{"formula": "P42/nmc-phase ZrO2 with 6.25% Ge on the cation sublattice, dopants filling neighbouring cation planes one by one, the planes normal to the b axis of the polar phase", "case": "variable-cell relaxation to zero stress, Zr30Ge2O64 supercell", "xc": "r2SCAN+rVV10", "remark": "not checked against measurements", "mean high-frequency relative permittivity": 5.05}
{"formula": "Ga+Nb co-substituted ZrO2 with the tetragonal P42/nmc structure (cation-site fractions: 6.25% Ga, 6.25% Nb)", "case": "fully relaxed Zr28Ga2Nb2O64 supercell, one special quasi-random structure", "xc": "DFT-HSE06", "remark": "not checked against measurements; the tetragonal cell is distorted, and is tetragonal only on average; the cell is held, and may deform if free", "mean high-frequency relative permittivity": 4.70}
{"formula": "charge-compensated Ca-doped tetragonal HfO2 (P42/nmc) with Ca on 3.12% of cation sites and vacancies on 1.56% of O sites", "case": "0% biaxial strain relative to the polar phase's (001) plane, lowest-energy orientation for this phase, one Hf31CaO63 SQS cell", "xc": "DFT-r2SCAN", "remark": "not checked against measurements; the tetragonal cell is distorted, and is tetragonal only on average; the atoms moved further after the cell was relaxed, which leaves some stress", "mean high-frequency relative permittivity": 4.64}
{"formula": "La,Ta-codoped polar orthorhombic Hf0.5Zr0.5O2 (Pca2₁) with 3.12% La and 3.12% Ta on the cation sites", "case": "fully relaxed Hf15Zr15LaTaO64 supercell, one special quasi-random structure", "xc": "DFT-r2SCAN", "remark": "not checked against measurements", "mean high-frequency relative permittivity": 4.89}
{"formula": "charge-compensated Ba-doped tetragonal ZrO2 (P42/nmc) with Ba on 3.12% of cation sites and vacancies on 1.56% of O sites", "case": "-2% biaxial strain relative to the polar phase's (111) plane, lowest-energy orientation for this phase, one Zr31BaO63 SQS cell", "xc": "r2SCAN+rVV10", "remark": "not checked against measurements; the tetragonal cell is distorted, and is tetragonal only on average", "mean high-frequency relative permittivity": 5.03}
{"formula": "polar orthorhombic (Pca21) Hf0.5Zr0.5O2 with Ce on 12.5% of the cation sites", "case": "fully relaxed Hf14Zr14Ce4O64 supercell, one special quasi-random structure", "xc": "DFT-HSE06", "remark": "not checked against measurements", "mean high-frequency relative permittivity": 4.68}
{"formula": "Pca2₁ HfO2 with 6.25% Al on cation sites and 3.12% F on anion sites", "case": "fully relaxed Hf30Al2O62F2 supercell, one special quasi-random structure", "xc": "r2SCAN+rVV10", "remark": "not checked against measurements", "mean high-frequency relative permittivity": 4.58}
{"formula": "monoclinic Hf0.5Zr0.5O2, space group P21/c, with Gd on 12.5% and Ta on 12.5% of cation sites", "case": "fully relaxed Hf12Zr12Gd4Ta4O64 supercell, one special quasi-random structure", "xc": "DFT (LDA)", "remark": "not checked against measurements", "mean high-frequency relative permittivity": 5.21}
{"formula": "Pca21-phase Hf0.5Zr0.5O2 doped with 3.12% Al and 3.12% Ga (cation-site basis) and containing 1.56% compensating O vacancies (O-site basis)", "case": "fully relaxed Hf15Zr15AlGaO63 supercell, one special quasi-random structure", "xc": "DFT-r2SCAN", "remark": "not checked against measurements", "mean high-frequency relative permittivity": 4.79}
{"formula": "charge-compensated Sr-doped tetragonal Hf0.5Zr0.5O2 (P42/nmc) with Sr on 3.12% of cation sites and vacancies on 1.56% of O sites", "case": "-1% biaxial strain relative to the polar phase's (001) plane, lowest-energy orientation for this phase, one Zr16Hf15SrO63 SQS cell", "xc": "DFT-PBEsol", "remark": "not checked against measurements", "mean high-frequency relative permittivity": 5.32}
{"formula": "charge-compensated Ca-doped tetragonal ZrO2 (P42/nmc) with Ca on 3.12% of cation sites and vacancies on 1.56% of O sites", "case": "-1% biaxial strain relative to the polar phase's (001) plane, lowest-energy orientation for this phase, one Zr31CaO63 SQS cell", "xc": "r2SCAN+rVV10", "remark": "not checked against measurements", "mean high-frequency relative permittivity": 5.03}
{"formula": "Mn-doped m-HfO2 (P21/c), 6.25 cat% Mn, with 3.12% compensating O vacancies", "case": "fully relaxed Hf30Mn2O62 supercell, one special quasi-random structure", "xc": "DFT-PBEsol", "remark": "not checked against measurements", "mean high-frequency relative permittivity": 4.96}
{"formula": "polar orthorhombic (Pca21) HfO2 with Gd on 12.5% of the cation sites, Ce on 6.25% of the cation sites and compensating vacancies on 3.12% of the O sites", "case": "stress-free, one quasi-random Hf26Gd4Ce2O62 cell", "xc": "DFT-r2SCAN", "remark": "not checked against measurements; the polar phase is strongly distorted", "mean high-frequency relative permittivity": 4.77}
{"formula": "polar orthorhombic (Pca21) Hf0.5Zr0.5O2 with Sb on 12.5% of the cation sites and compensating vacancies on 3.12% of the O sites", "case": "stress-free, one quasi-random Hf14Zr14Sb4O62 cell", "xc": "DFT-r2SCAN", "remark": "not checked against measurements", "mean high-frequency relative permittivity": 5.04}
{"formula": "polar orthorhombic (Pca21) Hf0.5Zr0.5O2 with Si on 3.12% of the cation sites", "case": "stress-free, one quasi-random Zr16Hf15SiO64 cell", "xc": "DFT-PBEsol", "remark": "not checked against measurements", "mean high-frequency relative permittivity": 5.31}
{"formula": "polar orthorhombic (Pca21) HfO2 with N on 1.56% of the anion sites and F on 1.56% of the anion sites", "case": "variable-cell relaxation to zero stress, Hf32O62NF supercell", "xc": "DFT-r2SCAN", "remark": "not checked against measurements", "mean high-frequency relative permittivity": 4.72}
{"formula": "charge-compensated La-doped tetragonal HfO2 (P42/nmc) with La on 12.5% of cation sites and vacancies on 3.12% of O sites", "case": "-2% biaxial strain relative to the polar phase's (001) plane, lowest-energy orientation for this phase, one Hf28La4O62 SQS cell", "xc": "r2SCAN+rVV10", "remark": "not checked against measurements; the tetragonal cell is distorted, and is tetragonal only on average", "mean high-frequency relative permittivity": 4.69}
{"formula": "t-phase HfO2 (space group P42/nmc)", "case": "lattice-matched to the polar phase's (001) plane under 0% biaxial strain, in its own preferred orientation by energy", "xc": "DFT-PBEsol", "remark": "not checked against measurements", "mean high-frequency relative permittivity": 5.16}
{"formula": "Hf0.5Zr0.5O2:Ca (Pca2₁, 9.38% cation-site substitution, 4.69% of O sites vacant for charge balance)", "case": "fully relaxed Zr15Hf14Ca3O61 supercell, one special quasi-random structure", "xc": "r2SCAN+rVV10", "remark": "not checked against measurements; a more distorted form of the stress-free polar phase is lower", "mean high-frequency relative permittivity": 4.68}
{"formula": "monoclinic ZrO2, space group P21/c, with Lu on 6.25% and Ta on 6.25% of cation sites", "case": "fully relaxed Zr28Lu2Ta2O64 supercell, one special quasi-random structure", "xc": "DFT-HSE06", "remark": "not checked against measurements", "mean high-frequency relative permittivity": 4.51}
{"formula": "charge-compensated Al-doped tetragonal Hf0.5Zr0.5O2 (P42/nmc) with Al on 6.25% of cation sites and vacancies on 1.56% of O sites", "case": "-1% biaxial strain relative to the polar phase's (111) plane, lowest-energy orientation for this phase, one Hf15Zr15Al2O63 SQS cell", "xc": "r2SCAN+rVV10", "remark": "not checked against measurements; the tetragonal cell is distorted, and is tetragonal only on average", "mean high-frequency relative permittivity": 4.79}
{"formula": "polar orthorhombic (Pca21) HfO2 with La on 6.25% of the cation sites, Al on 6.25% of the cation sites and compensating vacancies on 3.12% of the O sites", "case": "stress-free, one quasi-random Hf28La2Al2O62 cell", "xc": "DFT-r2SCAN", "remark": "not checked against measurements; the polar phase is strongly distorted", "mean high-frequency relative permittivity": 4.56}
{"formula": "Hf0.5Zr0.5O2:Co (Pca2₁, 3.12% cation-site substitution, 1.56% of O sites vacant for charge balance)", "case": "fully relaxed Zr16Hf15CoO63 supercell, one special quasi-random structure", "xc": "DFT (LDA)", "remark": "not checked against measurements; the gap is narrow, which makes responses unsure", "mean high-frequency relative permittivity": 5.37}
{"formula": "Hf0.5Zr0.5O2:La (Pca2₁, 6.25% cation-site substitution, 1.56% of O sites vacant for charge balance)", "case": "fully relaxed Hf15Zr15La2O63 supercell, one special quasi-random structure", "xc": "DFT-PBEsol", "remark": "not checked against measurements", "mean high-frequency relative permittivity": 5.29}